intermetallic Ca3Al (P4/mmm), lattice fixed to that of Ca3Mg by HSE06 → calculated band gap 0.00 eV
In3Ga5Se5S3 (P3m1), at 1 GPa by HSE06+D3(BJ) (remark: without LO-TO splitting) → highest zone-center phonon 336 cm⁻¹
intermetallic LaAuGa2 (R-3m) by vdW-DF2 → lowest optical phonon at the zone centre (negative if imaginary) 39.85 cm⁻¹
S3Se2Sn4Sr (Immm) by PBEsol (remark: doubtful: the gap is so narrow that the bands may be crossed or inverted) → calculated smallest direct gap 0.215 eV
InTe (Fm-3m) by r²SCAN (remark: without LO-TO splitting) → highest zone-center phonon 81 cm⁻¹
barium rhodium cobalt phosphide BaRhCoP2 (I-4m2), lattice fixed to that of BaRhCoAs2 by HSE06 (remark: without LO-TO splitting) → highest zone-center phonon 369 cm⁻¹
CsInO4RbTl (P2/m) by PBEsol → mean electronic relative permittivity 4.913, long-wavelength refractive index (mean over directions) 2.216
lithium lanthanum gallium oxide Li2LaGaO4 (I-42m) by HSE06 → formation energy -2.55 eV per atom
Ba2F2OSe2V2 (I4/mmm) by HSE06 (remark: not the ground state) → bulk modulus 67 GPa
magnesium cadmium zinc selenide MgCd3Zn2Se6 (P3m1), +0.8% (11-20) biaxial strain by r²SCAN → lowest optical phonon at the zone centre (negative if imaginary) 23.37 cm⁻¹
tantalum silicide TaSi (Pnma), +0.5% strain applied along the [001] axis by SevenNet-0 (machine-learned potential) (remark: without LO-TO splitting) → highest zone-center phonon 381 cm⁻¹
intermetallic FePtCu2 (P4mm) by PET-OMat-S (machine-learned potential) → volume 12.9 Å³ per atom
cesium strontium bismuth bromide CsSrBiBr6 (P312) by r²SCAN → lowest optical phonon at the zone centre (negative if imaginary) 13.64 cm⁻¹, mean electronic relative permittivity 2.892, long-wavelength refractive index (mean over directions) 1.701, birefringence (extraordinary less ordinary index) -0.093
intermetallic VPtGa (P-62m) by LAK → density of states within about 0.2 eV of the Fermi level 0.697 states/eV per atom, spin polarisation near the Fermi level 66.08 %, largest spin moment on one atom 1.748 μB
intermetallic ZnLaCoAl2 (P4/mmm) by SevenNet-l3i5 (machine-learned potential) → formation energy -0.35 eV per atom
zinc oxide ZnO (F-43m), -0.8% (110) biaxial strain by HSE06 → calculated band gap 2.22 eV; vs lab value: unstrained ZnO (zinc blende, F-43m): band gap 3.27 eV
Sn3Ge2C (I-4m2) by optB88-vdW → calculated band gap 0.00 eV
gamma′-Co4N, +1.6% (001) biaxial strain by PBEsol+DMFT → largest lasting moment of a d shell in the paramagnet 1.770 μB, largest instantaneous moment of a d shell 1.937 μB
GeMoSi (P3_212), -0.75% (0001) biaxial strain by r²SCAN (remark: without LO-TO splitting) → highest zone-center phonon 355 cm⁻¹
MgRhPdGa (F-43m) by PET-OMAD-S (machine-learned potential) → bulk modulus 145 GPa
Ti2RhPtGa2 (P-6m2) by SevenNet-l3i5 (machine-learned potential) → volume 15.4 Å³ per atom
intermetallic CoNiCuAl3 (Amm2) by MACE-MPA-0 (machine-learned potential) → bulk modulus 137 GPa
Nb3FeRh2 (P4/mmm) by vdW-DF2 (remark: doubtful: it includes the strain energy of another functional's geometry) → formation energy -0.12 eV per atom
intermetallic Li2AgSn (F-43m) by PET-MAD-S 1.6 (machine-learned potential) → lowest optical phonon at the zone centre (negative if imaginary) 124.0 cm⁻¹
intermetallic TaCu5Al4 (P4/mmm) by PBEsol (remark: without LO-TO splitting) → highest zone-center phonon 309 cm⁻¹
intermetallic Ba4CuZn (P4/mmm) by optPBE-vdW → volume 41.6 Å³ per atom
intermetallic Zr2TiCu (P4/mmm) by LDA → density of states within about 0.2 eV of the Fermi level 0.750 states/eV per atom, mean Fermi velocity 3.172 10⁵ m/s, shear modulus (Hill average) 46.51 GPa, Young's modulus (Hill average) 124.2 GPa, elastic constant C11 191.0 GPa, elastic constant C12 71.96 GPa
GeKP (P3m1) by QSGW → calculated band gap 1.85 eV
MoSi2-type AlAu2 by HISS → calculated band gap 0.00 eV; vs lab value: AlAu2 (phase not stated): band gap 0 eV (metallic, no gap)
CsNaOsO4 (I-4) by MACE-MPA-0 (machine-learned potential) → shear modulus (Hill average) 4.66 GPa, Young's modulus (Hill average) 12.78 GPa, elastic constant C11 32.70 GPa, elastic constant C12 9.45 GPa, elastic constant C13 11.38 GPa, elastic constant C33 21.93 GPa
zinc tin fluoride ZnSnF6 (P312) by PBEsol → electron effective mass 0.49 electron masses
Pb6S2Se3Te (C2/m) by r²SCAN → lowest optical phonon at the zone centre (negative if imaginary) -59.57 cm⁻¹